Relaxed structures from a DFT study of P on As's site at the As core of the Lomer edge dislocation in GaAs (F-43m)

They can include metastable forms and reference structures, such as a clean host or a free molecule. Learned potentials proposed many of the starting structures, and made any amorphous part.

The defect in the dipole's cell (As279Ga280P, charge +2), relaxed in r2SCAN:
560
Lattice="19.9079 -20.1493 -2.0116 19.9108 20.1493 1.9971 0 0 16.0337" pbc="T T T"
Ga 19.944 -18.003 -0.01
As 22.039 -16.566 -0.013
As 18.069 -16.507 -0.012
Ga 20.447 -12.25 -0.012
Ga 24.438 -12.288 -0.013
Ga 16.552 -12.138 -0.011
Ga 12.636 -11.97 -0.006
As 26.515 -10.888 -0.012
As 18.538 -10.751 -0.011
As 22.46 -10.815 -0.013
As 10.618 -10.663 -0.005
As 14.643 -10.67 -0.01
Ga 8.619 -6.668 -0.001
Ga 12.604 -6.669 -0.01
Ga 16.513 -6.56 -0.011
Ga 20.384 -6.477 -0.01
Ga 24.389 -6.47 -0.011
Ga 28.475 -6.38 -0.011
Ga 32.58 -6.379 -0.011
As 10.615 -5.362 -0.004
As 6.713 -5.222 -0.001
As 14.514 -5.221 -0.007
As 18.37 -5.035 -0.009
As 22.33 -5.026 -0.009
As 26.365 -4.975 -0.01
As 34.683 -4.965 -0.005
As 30.527 -4.854 -0.01
Ga 9.39 -1.243 -0.005
Ga 11.825 -1.245 -0.002
Ga 5.54 -0.824 -0.003
Ga 15.681 -0.824 -0.006
Ga 1.529 -0.742 -0.002
Ga 19.701 -0.743 -0.007
Ga 23.739 -0.699 -0.009
Ga 37.313 -0.695 -0.015
Ga 27.829 -0.62 -0.011
Ga 33.222 -0.619 -0.014
As 19.539 -19.401 1.994
Ga 18.293 -15.093 1.993
Ga 22.26 -15.143 1.992
As 20.33 -13.672 1.991
As 24.349 -13.743 1.99
As 16.477 -13.512 1.994
Ga 18.544 -9.359 1.993
Ga 22.466 -9.37 1.992
Ga 26.507 -9.398 1.993
Ga 10.615 -9.322 1.999
Ga 14.639 -9.325 1.993
As 8.604 -8.009 2.004
As 12.63 -8.01 1.996
As 16.589 -7.927 1.994
As 20.482 -7.9 1.994
As 24.472 -7.931 1.993
As 28.515 -7.878 1.993
Ga 10.605 -4.032 2
Ga 6.827 -3.862 2.005
Ga 14.39 -3.86 1.995
Ga 18.172 -3.625 1.995
Ga 22.144 -3.596 1.995
Ga 26.232 -3.52 1.995
Ga 34.813 -3.504 2.001
Ga 30.532 -3.356 1.992
As 8.78 -2.518 1.996
As 12.438 -2.519 2.006
As 5.103 -2.214 2.001
As 16.12 -2.213 1.999
As 20.06 -2.146 1.997
As 24.07 -2.116 1.995
As 36.98 -2.112 1.99
As 28.233 -2.022 1.992
As 32.812 -1.995 2.006
Ga 8.182 1.904 1.998
Ga 13.039 1.902 2.003
Ga 4.05 2.096 2
Ga 17.178 2.093 2.001
Ga 21.199 2.144 1.999
Ga 25.141 2.204 1.998
Ga 35.92 2.211 1.99
Ga 28.809 2.683 1.997
Ga 32.251 2.657 2.05
As 10.614 3.099 2.001
As 6.239 3.46 1.997
As 14.99 3.454 2.005
As 19.102 3.578 2.003
As 23.078 3.637 2
As 26.782 3.932 2
As 34.268 3.928 1.999
As 30.539 4.281 1.998
Ga 8.603 7.714 2
Ga 12.632 7.714 2.001
Ga 16.703 7.858 2.003
Ga 20.694 7.895 2.002
Ga 24.592 8.011 1.998
Ga 28.511 8.179 1.993
As 10.618 9.238 2.001
As 14.627 9.26 2.001
As 18.681 9.33 2.003
As 22.605 9.395 2
As 26.503 9.478 1.998
Ga 24.625 13.587 2
Ga 16.751 13.684 2.003
Ga 20.757 13.671 2
As 18.811 15.124 1.999
As 22.77 15.112 1.997
Ga 19.944 -18.003 3.998
As 22.039 -16.566 3.995
As 18.069 -16.507 3.997
Ga 20.448 -12.25 3.996
Ga 24.438 -12.288 3.995
Ga 16.552 -12.138 3.998
Ga 12.636 -11.969 4
As 26.515 -10.888 3.996
As 18.538 -10.751 3.997
As 22.46 -10.815 3.996
As 10.618 -10.663 4.003
As 14.643 -10.67 3.998
Ga 8.619 -6.668 4.008
Ga 12.604 -6.669 3.999
Ga 16.513 -6.56 3.998
Ga 20.384 -6.478 3.998
Ga 24.389 -6.471 3.997
Ga 28.475 -6.38 3.997
Ga 32.578 -6.379 3.997
As 10.615 -5.362 4.004
As 6.713 -5.222 4.008
As 14.514 -5.221 4.001
As 18.37 -5.035 4
As 22.33 -5.027 3.999
As 26.365 -4.975 3.998
As 34.685 -4.971 3.996
As 30.526 -4.852 3.997
Ga 9.389 -1.242 4.003
Ga 11.825 -1.244 4.007
Ga 5.538 -0.824 4.006
Ga 15.683 -0.823 4.003
Ga 1.524 -0.742 4.006
Ga 19.707 -0.742 4.001
Ga 23.754 -0.699 4
Ga 37.302 -0.695 3.993
Ga 27.856 -0.619 3.998
Ga 33.171 -0.541 3.995
As 7.738 0.521 4.001
As 13.486 0.517 4.009
As 3.664 0.694 4.004
As 17.565 0.691 4.005
As 21.604 0.745 4.002
As 25.651 0.82 4.001
As 35.413 0.829 3.992
As 29.355 1.342 3.997
P 31.746 1.371 3.996
Ga 10.616 4.63 4.005
Ga 6.405 4.905 4.002
Ga 14.824 4.901 4.007
Ga 18.88 5.002 4.006
Ga 22.852 5.052 4.004
Ga 26.684 5.31 3.999
Ga 34.375 5.31 3.993
Ga 30.526 5.587 3.996
As 8.583 6.207 4.004
As 12.65 6.206 4.005
As 16.791 6.401 4.008
As 20.813 6.472 4.006
As 24.668 6.635 4.002
As 28.518 6.848 3.998
As 32.538 6.846 3.994
Ga 10.619 10.744 4.005
Ga 14.637 10.752 4.005
Ga 18.675 10.778 4.006
Ga 22.598 10.788 4.005
Ga 26.504 10.823 4.002
As 16.67 12.219 4.005
As 20.659 12.247 4.004
As 24.553 12.219 4.003
As 12.629 12.272 4.005
Ga 22.964 16.523 4.002
Ga 18.997 16.554 4.003
As 21.079 18.003 3.999
Ga 32.251 2.656 5.941
As 19.546 -19.401 6.003
Ga 18.292 -15.094 6.001
Ga 22.259 -15.143 6
As 20.329 -13.672 6
As 24.349 -13.743 5.999
As 16.472 -13.519 5.998
Ga 18.544 -9.359 6.001
Ga 22.466 -9.37 6
Ga 26.507 -9.397 6.001
Ga 10.616 -9.323 6.008
Ga 14.638 -9.326 6.002
As 8.605 -8.01 6.012
As 12.63 -8.01 6.004
As 16.589 -7.928 6.003
As 20.482 -7.9 6.002
As 24.472 -7.931 6.001
As 28.516 -7.878 6.001
Ga 10.605 -4.033 6.008
Ga 6.827 -3.862 6.013
Ga 14.39 -3.86 6.003
Ga 18.172 -3.625 6.004
Ga 22.144 -3.596 6.003
Ga 26.232 -3.52 6.001
Ga 34.813 -3.503 5.991
Ga 30.532 -3.358 6.001
As 8.78 -2.518 6.005
As 12.438 -2.519 6.014
As 5.103 -2.214 6.01
As 16.12 -2.213 6.008
As 20.06 -2.146 6.006
As 24.07 -2.116 6.005
As 36.98 -2.112 5.998
As 28.234 -2.022 6.004
As 32.812 -1.995 5.985
Ga 8.182 1.904 6.006
Ga 13.038 1.902 6.011
Ga 4.05 2.096 6.008
Ga 17.178 2.093 6.008
Ga 21.199 2.144 6.006
Ga 25.141 2.204 6.005
Ga 35.92 2.211 5.995
Ga 28.809 2.683 5.998
As 10.614 3.099 6.009
As 6.239 3.46 6.005
As 14.99 3.454 6.013
As 19.102 3.578 6.01
As 23.078 3.637 6.008
As 26.782 3.932 5.998
As 34.268 3.928 5.988
As 30.539 4.281 5.995
Ga 8.603 7.714 6.008
Ga 12.632 7.714 6.009
Ga 16.703 7.858 6.011
Ga 20.694 7.895 6.01
Ga 24.592 8.01 6.007
Ga 28.511 8.179 6.003
As 10.618 9.238 6.009
As 14.627 9.26 6.009
As 18.681 9.33 6.011
As 22.605 9.395 6.009
As 26.503 9.478 6.007
Ga 24.626 13.586 6.008
Ga 16.753 13.681 6.008
Ga 20.757 13.671 6.008
As 18.812 15.123 6.006
As 22.77 15.111 6.006
Ga 19.946 -18.002 8.007
As 22.041 -16.566 8.004
As 18.07 -16.508 8.005
Ga 20.447 -12.251 8.004
Ga 24.438 -12.288 8.004
Ga 16.55 -12.142 8.003
Ga 12.636 -11.971 8.01
As 26.515 -10.888 8.005
As 18.536 -10.754 8.004
As 22.46 -10.815 8.004
As 10.618 -10.665 8.011
As 14.643 -10.671 8.006
Ga 8.619 -6.669 8.017
Ga 12.604 -6.669 8.008
Ga 16.513 -6.56 8.006
Ga 20.384 -6.478 8.007
Ga 24.389 -6.47 8.005
Ga 28.475 -6.38 8.005
Ga 32.58 -6.379 8.005
As 10.615 -5.363 8.013
As 6.713 -5.223 8.016
As 14.514 -5.221 8.009
As 18.37 -5.035 8.008
As 22.33 -5.026 8.007
As 26.365 -4.974 8.006
As 34.683 -4.965 7.998
As 30.527 -4.854 8.004
Ga 9.39 -1.243 8.011
Ga 11.825 -1.245 8.015
Ga 5.54 -0.824 8.014
Ga 15.681 -0.823 8.011
Ga 1.529 -0.742 8.015
Ga 19.701 -0.743 8.01
Ga 23.738 -0.698 8.009
Ga 37.314 -0.694 8.002
Ga 27.831 -0.621 8.007
Ga 33.22 -0.62 8.004
As 7.739 0.521 8.009
As 13.485 0.517 8.018
As 3.666 0.694 8.012
As 17.562 0.691 8.014
As 21.595 0.746 8.011
As 25.632 0.819 8.01
As 35.421 0.823 7.999
As 29.287 1.348 8.004
As 31.773 1.354 7.984
Ga 10.616 4.63 8.013
Ga 6.405 4.905 8.011
Ga 14.824 4.901 8.015
Ga 18.881 5.002 8.014
Ga 22.852 5.052 8.012
Ga 26.687 5.305 8.004
Ga 34.367 5.302 7.994
Ga 30.536 5.579 8.002
As 8.583 6.207 8.012
As 12.65 6.206 8.014
As 16.791 6.401 8.016
As 20.814 6.472 8.014
As 24.671 6.632 8.009
As 28.524 6.84 8.003
As 32.539 6.847 8.002
Ga 10.619 10.744 8.013
Ga 14.637 10.752 8.013
Ga 18.675 10.778 8.014
Ga 22.597 10.788 8.013
Ga 26.504 10.823 8.011
As 16.67 12.219 8.012
As 20.659 12.247 8.012
As 24.553 12.218 8.012
As 12.629 12.272 8.013
Ga 22.964 16.523 8.01
Ga 18.997 16.554 8.01
As 21.079 18.003 8.008
As 19.546 -19.401 10.011
Ga 18.293 -15.094 10.009
Ga 22.26 -15.143 10.008
As 20.33 -13.672 10.008
As 24.349 -13.742 10.007
As 16.478 -13.513 10.011
Ga 18.542 -9.362 10.01
Ga 22.466 -9.37 10.008
Ga 26.507 -9.398 10.009
Ga 10.615 -9.324 10.016
Ga 14.639 -9.326 10.01
As 8.605 -8.011 10.02
As 12.629 -8.011 10.012
As 16.589 -7.928 10.011
As 20.481 -7.901 10.01
As 24.472 -7.931 10.009
As 28.515 -7.878 10.009
Ga 10.605 -4.032 10.016
Ga 6.828 -3.862 10.022
Ga 14.39 -3.861 10.012
Ga 18.171 -3.625 10.012
Ga 22.143 -3.597 10.012
Ga 26.23 -3.521 10.01
Ga 34.823 -3.519 10.008
Ga 30.529 -3.364 10.01
As 8.781 -2.518 10.013
As 12.438 -2.519 10.023
As 5.104 -2.214 10.018
As 16.119 -2.213 10.016
As 20.058 -2.146 10.014
As 24.068 -2.116 10.012
As 36.983 -2.114 10.006
As 28.23 -2.022 10.011
As 32.823 -2.021 10.009
Ga 8.182 1.904 10.015
Ga 13.037 1.902 10.02
Ga 4.051 2.096 10.017
Ga 17.176 2.093 10.017
Ga 21.195 2.145 10.015
Ga 25.135 2.206 10.013
Ga 35.921 2.208 10.002
Ga 28.797 2.685 10.01
Ga 32.263 2.686 9.999
As 10.614 3.099 10.017
As 6.239 3.461 10.014
As 14.989 3.454 10.021
As 19.099 3.579 10.019
As 23.074 3.639 10.017
As 26.775 3.938 10.012
As 34.283 3.94 10.005
As 30.529 4.284 10.008
Ga 8.603 7.714 10.017
Ga 12.632 7.714 10.018
Ga 16.703 7.858 10.019
Ga 20.694 7.895 10.018
Ga 24.593 8.009 10.014
Ga 28.513 8.174 10.009
As 10.617 9.238 10.017
As 14.627 9.26 10.018
As 18.682 9.33 10.019
As 22.606 9.394 10.016
As 26.506 9.475 10.014
Ga 24.626 13.586 10.017
Ga 16.751 13.684 10.014
Ga 20.757 13.671 10.016
As 18.812 15.123 10.014
As 22.77 15.111 10.014
Ga 19.946 -18.003 12.015
As 22.041 -16.566 12.012
As 18.07 -16.508 12.014
Ga 20.447 -12.251 12.013
Ga 24.438 -12.288 12.012
Ga 16.55 -12.141 12.018
Ga 12.636 -11.971 12.018
As 26.515 -10.888 12.013
As 18.536 -10.753 12.015
As 22.46 -10.815 12.012
As 10.618 -10.665 12.021
As 14.643 -10.671 12.015
Ga 8.619 -6.669 12.024
Ga 12.604 -6.669 12.015
Ga 16.513 -6.56 12.015
Ga 20.383 -6.478 12.014
Ga 24.389 -6.471 12.014
Ga 28.474 -6.381 12.014
Ga 32.581 -6.381 12.014
As 10.615 -5.363 12.021
As 6.713 -5.223 12.024
As 14.514 -5.221 12.018
As 18.37 -5.035 12.016
As 22.329 -5.027 12.015
As 26.364 -4.975 12.014
As 34.688 -4.974 12.013
As 30.527 -4.856 12.014
Ga 9.39 -1.243 12.02
Ga 11.825 -1.245 12.024
Ga 5.54 -0.824 12.022
Ga 15.681 -0.823 12.02
Ga 1.529 -0.742 12.023
Ga 19.701 -0.742 12.018
Ga 23.739 -0.698 12.017
Ga 37.315 -0.697 12.01
Ga 27.828 -0.619 12.015
Ga 33.228 -0.617 12.012
As 7.739 0.521 12.018
As 13.485 0.517 12.026
As 3.667 0.694 12.021
As 17.562 0.691 12.022
As 21.595 0.746 12.019
As 25.631 0.821 12.018
As 35.424 0.824 12.009
As 29.288 1.349 12.014
As 31.774 1.354 12.013
Ga 10.616 4.63 12.022
Ga 6.406 4.906 12.019
Ga 14.823 4.902 12.024
Ga 18.879 5.002 12.023
Ga 22.85 5.053 12.021
Ga 26.683 5.309 12.017
Ga 34.375 5.311 12.011
Ga 30.531 5.581 12.013
As 8.583 6.207 12.021
As 12.649 6.207 12.022
As 16.791 6.402 12.025
As 20.812 6.473 12.024
As 24.668 6.635 12.019
As 28.521 6.843 12.015
As 32.538 6.846 12.011
Ga 10.619 10.744 12.021
Ga 14.637 10.752 12.021
Ga 18.675 10.779 12.022
Ga 22.599 10.786 12.021
Ga 26.506 10.82 12.019
As 16.669 12.221 12.019
As 20.66 12.246 12.02
As 24.554 12.216 12.02
As 12.629 12.272 12.02
Ga 22.965 16.523 12.018
Ga 18.999 16.554 12.019
As 21.081 18.003 12.016
As 19.545 -19.401 14.019
Ga 18.292 -15.094 14.018
Ga 22.259 -15.143 14.017
As 20.329 -13.672 14.016
As 24.348 -13.743 14.016
As 16.472 -13.519 14.023
Ga 18.544 -9.359 14.018
Ga 22.466 -9.37 14.017
Ga 26.507 -9.398 14.018
Ga 10.616 -9.322 14.024
Ga 14.638 -9.326 14.019
As 8.605 -8.009 14.029
As 12.63 -8.01 14.021
As 16.589 -7.928 14.019
As 20.482 -7.899 14.019
As 24.472 -7.93 14.018
As 28.515 -7.878 14.019
Ga 10.605 -4.033 14.024
Ga 6.828 -3.862 14.03
Ga 14.39 -3.861 14.02
Ga 18.171 -3.625 14.02
Ga 22.143 -3.597 14.02
Ga 26.231 -3.521 14.019
Ga 34.823 -3.519 14.018
Ga 30.529 -3.363 14.018
As 8.781 -2.518 14.022
As 12.438 -2.519 14.031
As 5.104 -2.214 14.026
As 16.119 -2.213 14.024
As 20.058 -2.146 14.022
As 24.068 -2.116 14.02
As 36.983 -2.114 14.015
As 28.23 -2.021 14.019
As 32.823 -2.02 14.015
Ga 8.182 1.904 14.023
Ga 13.037 1.902 14.028
Ga 4.051 2.096 14.025
Ga 17.176 2.093 14.026
Ga 21.196 2.145 14.023
Ga 25.135 2.207 14.022
Ga 35.921 2.208 14.014
Ga 28.798 2.684 14.019
Ga 32.262 2.686 14.027
As 10.614 3.099 14.026
As 6.239 3.461 14.022
As 14.989 3.454 14.03
As 19.099 3.578 14.028
As 23.074 3.639 14.025
As 26.775 3.937 14.021
As 34.283 3.94 14.016
As 30.529 4.284 14.018
Ga 8.603 7.714 14.025
Ga 12.632 7.714 14.026
Ga 16.703 7.859 14.028
Ga 20.694 7.896 14.027
Ga 24.593 8.009 14.025
Ga 28.513 8.174 14.022
As 10.618 9.239 14.026
As 14.627 9.26 14.026
As 18.681 9.332 14.028
As 22.606 9.394 14.026
As 26.506 9.475 14.024
Ga 24.626 13.586 14.024
Ga 16.755 13.679 14.025
Ga 20.758 13.67 14.024
As 18.813 15.122 14.023
As 22.771 15.111 14.022
As 7.739 0.521 16.026
As 13.485 0.517 16.035
As 3.666 0.694 16.029
As 17.562 0.691 16.03
As 21.596 0.746 16.028
As 25.632 0.82 16.026
As 35.422 0.824 16.019
As 29.287 1.349 16.024
As 31.773 1.354 16.042
Ga 10.616 4.63 16.03
Ga 6.405 4.906 16.028
Ga 14.824 4.902 16.033
Ga 18.881 5.002 16.031
Ga 22.852 5.052 16.029
Ga 26.687 5.305 16.028
Ga 34.367 5.302 16.027
Ga 30.536 5.578 16.024
As 8.583 6.207 16.029
As 12.65 6.207 16.031
As 16.791 6.401 16.033
As 20.813 6.472 16.032
As 24.671 6.632 16.029
As 28.524 6.84 16.027
As 32.539 6.847 16.02
Ga 10.619 10.744 16.03
Ga 14.637 10.752 16.031
Ga 18.675 10.779 16.032
Ga 22.597 10.788 16.03
Ga 26.504 10.823 16.027
As 16.669 12.221 16.032
As 20.659 12.248 16.029
As 24.553 12.218 16.028
As 12.629 12.272 16.031
Ga 22.965 16.522 16.027
Ga 18.999 16.553 16.027
As 21.081 18.003 16.024
